{"compound": "InGaZnO4 quenched into the amorphous state at 270 K ps⁻¹", "system": "O atom (bonded to 2 In and 2 Ga; 2.96 Å from the defect) at interstitial H (charge -1; as H on metal; nearest metals Ga at 1.7 Å, In at 2.0 Å, In at 2.7 Å, Ga at 3.1 Å and Ga at 3.1 Å)", "method": "HSE06 on r2SCAN geometries", "remark": "such values missed their lab check; a learned potential made the glass; usually not the lowest form at this charge", "quadrupole coupling C_Q of ¹⁷O [MHz]": 1.41}
{"compound": "amorphous Ga-Zn oxide (Ga:Zn = 1:1)", "system": "O atom (bonded to 1 Ga and 2 Zn; 2.97 Å from the defect) (the lower in coupling of 2 such) at an O vacancy holding one H (charge +1; as H on metal; the missing O was bonded to 2 Ga and 2 Zn; nearest metals Zn at 1.8 Å, Zn at 2.0 Å, Ga at 2.5 Å, Zn at 3.0 Å and Ga at 3.0 Å)", "method": "r2SCAN", "remark": "such values missed their lab check; a learned potential made the glass", "quadrupole coupling C_Q of ¹⁷O [MHz]": 4.91, "field-gradient asymmetry η": 0.74}
{"compound": "amorphous In-Zn oxide (In:Zn = 1:1)", "system": "O atom (bonded to 4 Zn; 3.12 Å from the defect) at an O vacancy (charge 0; the missing O was bonded to 3 In and 1 Zn; nearest metals Zn at 1.9 Å, In at 2.1 Å, In at 2.2 Å, In at 2.7 Å and Zn at 3.3 Å)", "method": "LAK on r2SCAN geometries", "remark": "such values missed their lab check; a learned potential made the glass; the structure isn't a minimum in HSE06; it may ionize in a larger cell", "quadrupole coupling C_Q of ¹⁷O [MHz]": 2.69}
{"compound": "a-InGaZnO (In:Ga:Zn = 10:1:1)", "system": "O atom (bonded to 3 In and 1 Zn at 2.10 to 2.20 Å), quenched sample no. 1, free of defects", "method": "r2SCAN with semicore states", "remark": "such values missed their lab check; a learned potential made the glass", "quadrupole coupling C_Q of ¹⁷O [MHz]": -1.91}
{"compound": "a-InGaZnO (In:Ga:Zn = 1:2:1)", "system": "O atom (bonded to 2 Ga and 1 Zn at 1.81 to 1.98 Å), quenched sample no. 4, free of defects", "method": "r2SCAN", "remark": "such values missed their lab check; a learned potential made the glass", "quadrupole coupling C_Q of ¹⁷O [MHz]": 5.15, "field-gradient asymmetry η": 0.38}
{"compound": "amorphous In-Ga-Zn oxide (In:Ga:Zn = 1:1:4)", "system": "O atom (bonded to 1 In, 1 Ga and 1 Zn; 3.73 Å from the defect) at an O vacancy (charge 0; the missing O was bonded to 1 In, 1 Ga and 1 Zn; nearest metals In at 1.9 Å, Zn at 2.0 Å, Ga at 2.0 Å, Zn at 3.2 Å and Zn at 3.3 Å)", "method": "HSE06 on r2SCAN geometries", "remark": "such values missed their lab check; a learned potential made the glass; it may ionize in a larger cell", "quadrupole coupling C_Q of ¹⁷O [MHz]": 5.39}
{"compound": "a-InGaO (In:Ga = 1:2)", "system": "O atom (bonded to 1 In and 2 Ga; 2.83 Å from the defect) at an O vacancy holding two H (charge 0; as two H on metals; the missing O was bonded to 1 In and 2 Ga; nearest metals Ga at 1.9 Å, In at 2.4 Å, In at 3.1 Å, Ga at 3.3 Å and Ga at 3.4 Å)", "method": "HSE06 on r2SCAN geometries", "remark": "such values missed their lab check; a learned potential made the glass; includes a lasting rearrangement of the glass", "quadrupole coupling C_Q of ¹⁷O [MHz]": 6.31}
{"compound": "amorphous In-Ga-Zn oxide (In:Ga:Zn = 1:3:6)", "system": "O atom (bonded to 4 Zn at 1.91 to 2.21 Å), defect-free, quenched sample 1", "method": "r2SCAN", "remark": "such values missed their lab check; a learned potential made the glass", "quadrupole coupling C_Q of ¹⁷O [MHz]": 3.20, "field-gradient asymmetry η": 0.64}
{"compound": "amorphous In-Ga oxide (In:Ga = 1:1)", "system": "O atom (bonded to 3 Ga; 3.03 Å from the defect) at an O vacancy (charge +2; the missing O was bonded to 1 In and 2 Ga; nearest metals Ga at 1.7 Å, Ga at 1.8 Å, In at 2.1 Å, Ga at 3.0 Å and Ga at 3.2 Å)", "method": "LAK on r2SCAN geometries", "remark": "such values missed their lab check; a learned potential made the glass", "quadrupole coupling C_Q of ¹⁷O [MHz]": 5.34}
{"compound": "amorphous In-Ga oxide (In:Ga = 3:1)", "system": "O atom (neighbours Ga at 1.88 Å (which has 4 O), Ga at 1.91 Å (4 O), In at 2.19 Å (5 O), In at 2.55 Å (6 O); 2.25 Å from the defect) at an O vacancy (charge +2; the missing O was bonded to 4 In and 1 Ga; nearest metals Ga at 2.2 Å, In at 2.2 Å, In at 2.4 Å, In at 2.5 Å and In at 2.6 Å)", "method": "r2SCAN", "remark": "such values missed their lab check; a learned potential made the glass; includes a lasting rearrangement of the glass", "quadrupole coupling C_Q of ¹⁷O [MHz]": -2.39, "field-gradient asymmetry η": 0.75}
{"compound": "a-InGaZnO (In:Ga:Zn = 2:1:2)", "system": "O atom (bonded to 1 In, 1 Ga and 1 Zn; to 1 In, 1 Ga and 2 Zn without the defect; 2.83 Å from the defect) at an O vacancy holding one H (charge +1; as H on metal; the missing O was bonded to 1 In, 1 Ga and 1 Zn; nearest metals Ga at 1.6 Å, Zn at 2.0 Å, In at 2.4 Å, Zn at 3.5 Å and Zn at 3.7 Å)", "method": "r2SCAN", "remark": "such values missed their lab check; a learned potential made the glass", "quadrupole coupling C_Q of ¹⁷O [MHz]": 4.23, "field-gradient asymmetry η": 0.66}
{"compound": "amorphous In-Ga-Zn oxide (In:Ga:Zn = 1:3:2)", "system": "O atom (bonded to 1 In, 1 Ga and 1 Zn at 1.86 to 2.32 Å), defect-free, quenched sample 2", "method": "LAK on r2SCAN geometries", "remark": "such values missed their lab check; a learned potential made the glass", "quadrupole coupling C_Q of ¹⁷O [MHz]": -2.49}